First-principles data

Calculations on a sheet of InGaSSe (R3m) (3 layers) with HSE06 hybrid DFT (remark: doubtful) yield a conduction band minimum below the vacuum level of 4.42 eV.

Calculations on NbSSe (P-6m2) with GFN1-xTB (tight binding) yield a D(E) averaged from about 0.4 eV below to about 0.4 eV above EF of 1.070 states/eV per atom.

With r2SCAN meta-GGA, we obtain for the neutral titanium vacancy (site 1 of 3) in ordered Zr0.25Ti0.75O2 (P2) (24-atom cell) a calculated max. energy gap near EF of 1.649 eV and a calculated energy gap between occupied and unoccupied states of 0.688 eV.

With DFT-LDA, we obtain for a neutral tin-on-germanium antisite (site 1 of 7) in Ge7SiSn4 (P3m1) (36-atom cell, from the pure elements) an energy of formation of 0.27 eV.

Calculations on ordered LiBa0.5Sr0.5F3 (P4/mmm) with DFT (PBE) (remark: doubtful: it includes the strain energy of another functional's geometry) yield a formation energy from the elements of -3.43 eV per atom.

Calculations on Mo3N4Ta (10-10) (P-3m1) (7.4 Å film) with DFT (PBEsol) yield a calculated energy gap of 0.00 eV.

Calculations on the (11-20) surface of Lu2PBi (R-3m) (8.0 Å film) with DFT (PBEsol) yield a specific surface energy of 1.24 J m-2.

With r2SCAN+D3(BJ), we obtain for Li3La3Si4 (Amm2) a D(E) averaged from about 0.4 eV below to about 0.4 eV above EF of 0.522 states/eV per atom.

With r2SCAN meta-GGA, we obtain for TiPdGe (P-62m) a D(E) averaged from about 0.4 eV below to about 0.4 eV above EF of 0.584 states/eV per atom.

Calculations on N2TaZr (010) (C2/m) (4.6 Å film) with PET-MAD-S 1.6 (machine-learned potential) yield a specific surface energy of 2.63 J m-2.

Calculations on In3Lu (Pm-3m) with DFT (PBE) yield a D(E) averaged from about 0.2 eV below to about 0.2 eV above EF of 0.423 states/eV per atom.

With PBE+D3(BJ), we obtain for BCGeV (R3m) a formation energy from the elements of 0.13 eV per atom.

Calculations on antimony at the tellurium position (site 2 of 3) in ordered MgS0.25Te0.75 (P3m1) (1 in 12) with DFT-LDA (remark: doubtful: the moment doesn't fit the electron count, so bands are partly filled on this k-mesh) yield a total magnetic moment per cell of 0.817 Bohr magnetons and a largest single-site spin moment (m_max) of 0.183 Bohr magnetons.

Calculations on ClCsITl (P4mm) with DFT (PBEsol) yield a cell length a of 4.832 Å and a lattice parameter c of 7.556 Å.

Calculations on CoNiO5Sr2 (P4/mmm) with DFT (PBE) yield a D(E) averaged from about 0.4 eV below to about 0.4 eV above EF of 0.699 states/eV per atom, a near-EF spin polarization of -75.71 % and a largest single-site spin moment (m_max) of 2.276 Bohr magnetons.

Calculations on the (100) surface of CaAgNiP2 (I-4m2) (8.1 Å film) with DFT (PBEsol) yield a D(E) averaged from about 0.2 eV below to about 0.2 eV above EF of 0.278 states/eV per atom.